Simulation summary

| compound | case | functional | remark | result |
|---|---|---|---|---|
| clean (111) facet of Cu | reaction Ru(dmbd)(CO)3 → Ru(CO)3* + dmbd* (Ru(dmbd)(CO)3 = tricarbonyl(2,3-dimethylbutadiene)ruthenium) at a full inhibitor layer of ethanol (bound by EtOH → C2H5O* + ½ H2; 4.7 per nm²), less one molecule per cell,, 1.48 nm² cell | r2SCAN+rVV10 | not checked against measurements; from a constrained structure, not a true saddle; the inhibitors move aside, over an unknown barrier | ETS relative to the separated reactants -0.42 eV; activation barrier from the adsorbed state 0.31 eV |
| amorphous Al2O3 with 7.2 OH per nm² | reaction MoOF4 → MoOF3* + F* at a full inhibitor layer of aniline (bound by aniline + OH* → C6H6N* + H2O; 4.5 per nm²), 1.11 nm² cell | HSE06-D3(BJ)//r2SCAN+rVV10 | not checked against measurements; from a constrained structure, not a true saddle; one patch of a glass that a learned potential made; the slab has a lower form; the top may be a constrained point on the way into the layer | ETS relative to the separated reactants 0.79 eV; ETS(inhibited) − ETS(uninhibited), each at its best site 1.40 eV |
| clean (110) facet of W | reaction AlMe2(OiPr) → AlC4H10O* + CH3* (AlMe2(OiPr) = isopropoxodimethylaluminium) at a full inhibitor layer of bis(dimethylamino)dimethylsilane (bound by SiMe2(NMe2)2 → SiC4H12N* + C2H6N*; 1.3 per nm²), less one molecule per cell,, 1.48 nm² cell | rev-vdW-DF2//r2SCAN+rVV10 | not checked against measurements | ETS relative to the separated reactants -2.31 eV; activation barrier from the adsorbed state 0.02 eV; ETS(inhibited) − ETS(uninhibited), each at its best site 0.24 eV; adsorbed-product state energy with respect to the isolated reactants -2.62 eV |
| bare Ru(0001) | reaction Hf(NMe2)4 → C8H23HfN4* + H* (by C-H scission; Hf(NMe2)4 = tetrakis(dimethylamido)hafnium) at a full inhibitor layer of trichloro(propyl)silane (bound by Si(nPr)Cl3 → SiC3H7Cl* + 2 Cl*; 1.3 per nm²), less one molecule per cell,, 1.57 nm² cell | optB88-vdW//r2SCAN+rVV10 | not checked against measurements; the inhibitors move aside, over an unknown barrier | ETS relative to the separated reactants -2.74 eV; activation barrier from the adsorbed state 0.54 eV; ETS(inhibited) − ETS(uninhibited), each at its best site -0.01 eV; adsorbed-product state energy with respect to the isolated reactants -3.56 eV |
| amorphous WO3 with 4.1 OH per nm² (a model of tungsten's native oxide) | reaction MoCl5 → MoCl4* + Cl* at a full inhibitor layer of butylphosphonic acid (bound by BuPO3H2 + OH* → PC4H10O3* + H2O; 1.4 per nm²), 1.46 nm² cell | r2SCAN+rVV10 | not checked against measurements; from a constrained structure, not a true saddle; one patch of a glass that a learned potential made | ETS relative to the separated reactants -0.71 eV; activation barrier from the adsorbed state 0.24 eV; ETS(inhibited) − ETS(uninhibited), each at its best site 0.03 eV |
| methylated amorphous SiO2 (a model of SiOCH), with 2.8 Si-CH3 and 1.4 OH per nm² | reaction Ru(tmm)(CO)3 → Ru(tmm)(CO)2* + CO (Ru(tmm)(CO)3 = tricarbonyl(trimethylenemethane)ruthenium) at a full inhibitor layer of pivalic acid (bound by tBuCOOH + OH* → C5H9O2* + H2O; 0.7 per nm²), 1.45 nm² cell | optB88-vdW//r2SCAN+rVV10 | not checked against measurements; a spectator ligand has slipped on or left its metal; from a constrained structure, not a true saddle; one patch of a glass that a learned potential made; the constraint may raise the top; the slab may have a lower form; the true top may be higher | ETS relative to the separated reactants 1.46 eV; activation barrier from the adsorbed state 2.22 eV; ETS(inhibited) − ETS(uninhibited), each at its best site 0.51 eV |
| amorphous MoO3, OH coverage 4.1 nm⁻² (native MoOx model) | reaction [C2H5O]* + MoCl5 → Cl* + [C2H5O]MoCl4 at a full inhibitor layer of ethanol (bound by EtOH + OH* → C2H5O* + H2O; 3.4 per nm²), 1.46 nm² cell | rev-vdW-DF2//r2SCAN+rVV10 | not checked against measurements; from a constrained structure, not a true saddle; one patch of a glass that a learned potential made; the products lie above the transition state | ETS relative to the separated reactants -0.64 eV |
| clean (110) facet of Mo | reaction Mo(NMe2)4 → C8H23MoN4* + H* (by C-H scission; Mo(NMe2)4 = tetrakis(dimethylamido)molybdenum) at a full inhibitor layer of aniline (bound by aniline → C6H6N* + ½ H2; 2.6 per nm²), 1.54 nm² cell | r2SCAN+rVV10 | not checked against measurements; an unconfirmed saddle; the inhibitors move aside, over an unknown barrier | ETS relative to the separated reactants 1.30 eV; activation barrier from the adsorbed state 2.06 eV; ETS(inhibited) − ETS(uninhibited), each at its best site 5.24 eV |
| amorphous HfO2 with 6.7 OH per nm² | reaction O-[C4H12NSi]* + HfCl4 → O-HfCl3* + [C4H12NSi]Cl at a full inhibitor layer of bis(dimethylamino)dimethylsilane (bound by SiMe2(NMe2)2 + H* → SiC4H12N* + C2H7N; 1.7 per nm²), less one molecule per cell,, 1.19 nm² cell | rev-vdW-DF2//r2SCAN+rVV10 | not checked against measurements; from a constrained structure, not a true saddle; one patch of a glass that a learned potential made; other bonds change too | ETS relative to the separated reactants -0.12 eV; activation barrier from the adsorbed state 1.66 eV |
| hydroxylated m-ZrO2(-111) surface (4.5 bridging OH/nm²) | reaction O-H* + MoO2Cl2 → O-MoO2Cl* + HCl at a full inhibitor layer of aniline (bound by aniline + OH* → C6H6N* + H2O; 2.3 per nm²), 1.33 nm² cell | r2SCAN+rVV10 | not checked against measurements; from a constrained structure, not a true saddle; the products lie above the transition state | ETS relative to the separated reactants -0.55 eV; ETS(inhibited) − ETS(uninhibited), each at its best site 1.62 eV |
| bare TiN(100) | reaction Ru(dmbd)(CO)3 → Ru(CO)3* + dmbd* (Ru(dmbd)(CO)3 = tricarbonyl(2,3-dimethylbutadiene)ruthenium) at a full inhibitor layer of butylphosphonic acid (bound by BuPO3H2 → PC4H10O3* + ½ H2; 5.6 per nm²), 1.78 nm² cell | rev-vdW-DF2//r2SCAN+rVV10 | not checked against measurements; a structure isn't fully relaxed; a surface atom is drawn up, over an unknown barrier; from a constrained structure, not a true saddle; its electronic state is in doubt; the inhibitors move aside, over an unknown barrier | ETS relative to the separated reactants 9.51 eV; activation barrier from the adsorbed state 9.90 eV; ETS(inhibited) − ETS(uninhibited), each at its best site 10.00 eV |
| a-Si3N4 with an areal density of 4.3 per nm² for NH2 and 4.3 per nm² for NH | reaction Ru(PhEt)(Et-chd) → Ru(PhEt)* + Et-chd (Ru(PhEt)(Et-chd) = (1-ethyl-1,4-cyclohexadiene)(ethylbenzene)ruthenium) at a full inhibitor layer of acetylacetone (enol) (bound by Hacac + NH2* → C5H7O2* + NH3; 3.4 per nm²), less one molecule per cell,, 1.16 nm² cell | rev-vdW-DF2//r2SCAN+rVV10 | not checked against measurements; from a constrained structure, not a true saddle; its edge-sharing tetrahedra may be unusually reactive; one patch of a glass that a learned potential made; the slab has a lower form | ETS relative to the separated reactants 0.36 eV; activation barrier from the adsorbed state 1.08 eV; ETS(inhibited) − ETS(uninhibited), each at its best site -1.14 eV |